First-principles data

DFT-HSE06 run on Hf3SnS5Te3 [P3m1] finished: calculated electronic band gap = 0.00 eV
DFT-PBEsol run on YHf2Al4 [I4/mmm], (001) biaxial strain, ε = -1.6% finished: calculated electronic band gap = 0.00 eV
DFT-r2SCAN run on Nb5Rh [C2/m] finished: theoretical density = 9.122 g/cm^3, mean nearest-neighbor separation = 2.795 Å, cell length a = 10.24 Å, b = 3.300 Å, unit-cell parameter c = 6.450 Å, ∠(a, c) of the conventional cell = 108.6 °
DFT-r2SCAN run on Fe7Cr6 [R-3m] (remark: doubtful) finished: density of electronic states g(E) within roughly 0.4 eV on either side of the Fermi level = 0.964 states/eV per atom, spin polarization near the Fermi level = 31.06 %, largest on-site spin moment = 3.355 μ_B
DFT-PBEsol run on LiSr2AuO4 [P4/mmm] finished: CBM effective mass = 1.06 m_e
DFT-HSE06 run on MnNi7 [P-6m2] (remark: doubtful) finished: volume = 11.5 Å3/atom
r2SCAN+rVV10 run on Sn2MnSe3S3 [Cm] finished: largest on-site spin moment = 3.357 μ_B
MACE-MPA-0 (machine-learned potential) run on MnCoNi2 [Pmmm], (001) biaxial strain, ε = +0.75% finished: volume = 11.6 Å3/atom
DFT-PBEsol run on Hg6S3SeTe2 [Cm], same cell size and shape as Cd6S3SeTe2 finished: mean nearest-neighbor separation = 2.576 Å, mean distance d_avg of the 4 nearest atoms from the Hg site = 2.653 Å
LAK run on FeWP2 [P63/mmc] finished: calculated electronic band gap = 0.00 eV
HSEsol run on beta-SnS [Cmcm], +0.8% [010] uniaxial strain finished: median ħω of optical transitions = 3.025 eV
r2SCAN+rVV10 run on NbMo2O8 [P-3m1] finished: volume = 15.2 Å3/atom
WC run on NiTaNb2W4 [C2/m], (001) biaxial strain, ε = -1% finished: density of electronic states g(E) within roughly 0.2 eV on either side of the Fermi level = 0.805 states/eV per atom
DFT-PBEsol run on Ti3TaCo4 [R-3m] finished: density of electronic states g(E) within roughly 0.2 eV on either side of the Fermi level = 1.038 states/eV per atom
HSE06+D3(BJ) run on TaS2 [Fmm2], same cell size and shape as TaSe2 finished: density of electronic states g(E) within roughly 0.2 eV on either side of the Fermi level = 0.658 states/eV per atom, mean Fermi velocity ⟨v_F⟩ = 3.093 10⁵ m/s
HISS+SOC run on Ti2GaC [R3m], uniaxial [1-100] strain of +2%, laterally clamped finished: calculated electronic band gap = 0.00 eV
DFT-r2SCAN run on In4PSb3 [R3m] finished: density of electronic states g(E) within roughly 0.2 eV on either side of the Fermi level = 0.038 states/eV per atom
r2SCAN+D3(BJ)-ATM run on C4H6N4O3S2 [P-1], at 2 GPa finished: calculated electronic band gap = 3.42 eV
DFT-HSE06 run on HfTi2Pt4Sb4 [Ama2] finished: formation energy from the elements = -1.00 eV/atom
DD-r2SCANH run on C6H11NO5 [P1], +0.5% [010] uniaxial strain finished: calculated electronic band gap = 9.21 eV
DFT-HSE06 run on CdPt2Al [P4/mmm] finished: density of electronic states g(E) within roughly 0.2 eV on either side of the Fermi level = 0.213 states/eV per atom, mean Fermi velocity ⟨v_F⟩ = 10.58 10⁵ m/s
DFT-PBEsol run on Ir6NiRu [Cmmm] finished: calculated electronic band gap = 0.00 eV
GFN1-xTB (tight binding) run on TiPt2S2Se4 [P3m1] (remark: doubtful: it relaxed to a cell whose proportions differ from the given one's by over 8%; without LO-TO splitting) finished: highest phonon wavenumber at q = 0 (without LO–TO splitting) = 272 cm^-1
DFT-r2SCAN run on Mg3Y4Ag [P4/mmm], -1.5% biaxial strain in the (110) plane finished: cell length a = 3.743 Å, unit-cell parameter c = 14.86 Å, theoretical density = 4.281 g/cm^3, mean nearest-neighbor separation = 3.186 Å, minimum first-shell coordination distance d_min of Ag = 3.130 Å, maximum distance from Ag to its first-shell neighbors = 3.181 Å
PET-OMat-S (machine-learned potential) run on PtCu [Cmmm] finished: relative energy vs. the Pmmn polymorph = -9.38 meV per atom
EAM (force field) run on Co3PtNi4 [P4/mmm] (remark: without LO-TO splitting) finished: highest phonon wavenumber at q = 0 (without LO–TO splitting) = 309 cm^-1
EAM (force field) run on CoPtCu5 [R3m], (0001) biaxial strain, ε = +1.2% finished: energy difference ΔE with respect to the unstrained lattice = 2.722 meV per atom, half-trace of the in-plane stress tensor (compression negative) = 2.880 GPa
SevenNet-l3i5 (machine-learned potential) run on Sn2CuTe2F2 [P-4m2] finished: frequency of the highest optical mode at Γ in the computed cell = 206.9 cm^-1
DFT-PBEsol run on PtCd2Ag2 [Cm] finished: density of electronic states g(E) within roughly 0.2 eV on either side of the Fermi level = 0.314 states/eV per atom
r2SCAN+rVV10 run on LaYMn4Si4 [Cmmm] finished: density of electronic states g(E) within roughly 0.2 eV on either side of the Fermi level = 0.569 states/eV per atom, spin polarization near the Fermi level = -35.65 %, largest on-site spin moment = 2.454 μ_B
LAK run on Cu3Ga2Sb [P4/mmm] (remark: doubtful: it includes the strain energy of another functional's geometry) finished: formation energy from the elements = 0.20 eV/atom
PET-OMAD-S (machine-learned potential) run on CdCN2 [I-42d] finished: compression modulus = 51 GPa